Computed values

At the r2SCAN+rVV10 level, the reaction Sr-O + HCl → Sr-Cl + H-O of one molecule with one Sr-O bond in amorphous phase of SrTiO<sub>3</sub> (single typical site, bond length 2.59 Å, first shell of target Sr: 7 O, of leaving O: 1 Ti and 3 Sr, angles to the bond at O: 89°, 97°, 110°) (remark: a learned potential made the glass; other bonds change too; the molecule falls apart with no barrier; includes a lasting rearrangement of the glass) shows a zero-point correction to the reaction energy (from the free gas and the empty glass) of 0.15 eV.
According to GGA-PBEsol, the band of the symmetric C-H stretch of CH3 bonded to Si (one mode per cell) at the reacting site after the step SiMe3(NMe2) → SiMe3* + NMe2* on bare Mo(110) (1.1 nm² cell) (remark: not checked against measurements; the product may have lower forms) has an infrared intensity (per cell, field normal to the surface) of 6.8 km/mol.
According to HSE, Pb substituting for Zn in wurtzite zinc oxide [No. 186] (charge +1, spin 1/2, about C3v symmetry, nucleus: Zn with 4 O at 1.96 to 2.02 Å, 5.19 Å from the atom with the most spin) has a quadrupole coupling eQVzz/h of ⁶⁷Zn of 7.89 MHz, a field-gradient asymmetry η of 0.00 and a net spin on the atom (in its Voronoi cell) of 0.001 electrons.
According to harmonic transition-state theory on rev-vdW-DF2, CHOH* → COH* + H* on Hf/N-terminated HfN(100) (remark: this method missed its lab check on barriers) has a log10 of the forward rate constant in s⁻¹ (200 °C) of 1.6, a log10 of the forward rate constant in s⁻¹ (300 °C) of 3.5, a log10 of the forward rate constant in s⁻¹ (400 °C) of 4.8 and a log10 of the backward rate constant in s⁻¹ (300 °C, per site at unit coverages) of 6.0.